Within r2SCAN+rVV10, a short-circuited Rh(111)/Hf₀.₅Zr₀.₅O₂(111)/Rh(111) capacitor with the film in the ferroelectric Pca2_1 phase (6 cation planes thick, ordered alloy, fcc Rh strained to fit the film, abrupt single-domain model, polarization counted from cubic fluorite, with 1/2 F added for each outermost cation at its top interface, polarized away from the top interface) (remark: not checked against measurements; includes any change in the interface's reconstruction) is found to have an energy change from the stoichiometric interface (relative to F2 at 0 K, uncorrected) of -3.17 eV per F added. Cu(acac)2 + Al(C₂H₅)₃ → Cu(C₂H₅)(acac) + Al(C₂H₅)₂(acac) (ligand exchange, gas phase) (acac: acetylacetonate) was studied in ωB97X-D3(BJ), where its transition-state entropy at 298 K and 1 bar (relative to the separated reactants, doublet path, step 2 of 2) equals -217.1 J/(mol K) and its zero-point contribution to the transition-state enthalpy (relative to the separated reactants, doublet path, step 2 of 2) equals 8.9 kJ/mol. a single Nb adatom at a type-A step edge (square microfacet) of Pd(111) was studied in GGA-PBEsol (remark: the same calculation in r2SCAN+rVV10 missed its lab check on barriers; the adatom is metastable, as it's lower once it enters or rearranges the surface), where its hopping activation energy on the upper side of the step, on the terrace equals 0.073 eV, its barrier to adatom hopping along the ascending step edge, on the lower terrace side equals 0.808 eV, its step-edge crossing barrier for a downward hop, referenced to the adatom at the upper edge equals 1.612 eV, its saddle-point energy for hopping down the step relative to the terrace-diffusion saddle point equals 1.539 eV, its activation energy for step descent via the exchange mechanism, starting at the upper edge equals 0.264 eV and its EES (exchange), descent saddle relative to terrace saddle equals 0.191 eV. aqueous Mo-O scission with HF₂⁻ as the etching species (MoO₂(OH)-OMoO₂OH cluster for MoO₃) (3 additional explicit H₂O, etchant at 1 mol L⁻¹, path starting with binding of the new group at the metal center) was studied in r2SCAN-D4/SMD//B3LYP-D4 (remark: this method missed its lab check; includes the metal's uptake of water; the metal may hold too few waters; forms with a further bridge, which can be much lower, were left out), where its ΔG(INT1) at 25 °C relative to separated reactants (scissile bond intact, incoming non-water ligand coordinated to the metal) equals -47.1 kJ mol⁻¹. Within r²SCAN, an O atom (bonded to 1 In and 2 Ga; 2.76 Å from the defect) at an O vacancy (charge 0; the missing O was bonded to 1 In and 2 Ga; nearest metals Ga at 1.3 Å, In at 1.9 Å, Ga at 2.0 Å, Zn at 3.3 Å and Ga at 3.4 Å) in amorphous mixed oxide of indium, gallium and zinc in the atomic proportions 1:4:1 (remark: such values missed their lab check; a learned potential made the glass) is found to have a ¹⁷O NMR quadrupolar coupling parameter C_Q of 5.16 MHz and an EFG tensor asymmetry of 0.39. A Zn atom (bonded to 4 O at 1.94 to 2.02 Å) in amorphous indium-zinc oxide (1:1 In:Zn) (pristine structure from quench run 7) was studied in LAK on r2SCAN geometries (remark: such values missed their lab check; a learned potential made the glass), where its ⁶⁷Zn quadrupolar coupling constant C_Q equals 28.3 MHz. An O atom (bonded to 2 In and 2 Zn; 2.61 Å from the defect) at an O vacancy holding one H (charge +1; as H on metal; the missing O was bonded to 1 In and 2 Zn; nearest metals Zn at 1.9 Å, Zn at 1.9 Å, In at 2.8 Å, Ga at 3.2 Å and Ga at 3.4 Å) in amorphous In-Ga-Zn oxide (In:Ga:Zn = 1:1:2) was studied in r²SCAN (remark: such values missed their lab check; a learned potential made the glass), where its ¹⁷O NMR quadrupolar coupling parameter C_Q equals 2.11 MHz and its EFG tensor asymmetry equals 0.83. Within rev-vdW-DF2, SiH₃ adsorbed on Si-terminated CoSi₂(111) carrying 3.4 preadsorbed C2H5C5H4 per nm² (1.49 nm² surface supercell) (remark: the surface itself rearranges; the layer has a lower arrangement that the search missed) is found to have a Bader net charge Q_ads of -0.05 e, an adsorbate-induced work function change of 0.34 eV and a highest harmonic vibrational frequency of the adsorbate of 2067 cm-1. the gas-phase reaction of Rh(C₂H₄)(acac) with H₂S to give RhH(C₂H₄)(acac)(SH) (acac: acetylacetonate) was studied in ωB97M-V//ωB97X-D3(BJ) (remark: this method missed its lab check on transition metals' reaction enthalpies), where its enthalpy of reaction at 298 K equals -99.1 kJ mol⁻¹, its reaction Gibbs free energy (T = 100 °C, p = 1 bar) equals -41.1 kJ mol⁻¹, its reaction Gibbs free energy (T = 200 °C, p = 1 bar) equals -25.5 kJ mol⁻¹, its reaction Gibbs free energy (T = 300 °C, p = 1 bar) equals -10.1 kJ mol⁻¹ and its reaction Gibbs free energy (T = 400 °C, p = 1 bar) equals 5.1 kJ mol⁻¹. gaseous ZnMe(O2CH) (name: (formato)(methyl)zinc) was studied in binary-encounter-Bethe (BEB) theory on G0W0 levels//ωB97X-D3(BJ) (remark: not checked against measurements), where its electron impact energy at maximum σ_ion equals 95 eV. An O atom (bonded to 3 In at 2.07 to 2.16 Å) in amorphous indium-zinc oxide (2:1 In:Zn) (pristine structure from quench run 8) was studied in LAK on r2SCAN geometries (remark: such values missed their lab check; a learned potential made the glass), where its ¹⁷O NMR quadrupolar coupling parameter C_Q equals 3.37 MHz. Within r2SCAN+rVV10, the band of the skeletal bend at CH bonded to two C (mixed with the C-C stretch of CH bonded to two C; skeletal bend at C bonded to two C and Si; the 2nd highest in wavenumber of 4 such; one mode per cell) at the reacting site after the step O-H* + SiPh(OMe)3 → O-SiPh(OMe)2* + MeOH on α-Al₂O₃(0001) (hydroxylated, bridging OH: 15.3 nm⁻²) (1.4 nm² supercell) (remark: not checked against measurements; the product may have lower forms) is found to have an IR intensity per cell with the field normal to the surface of 0.7 km/mol.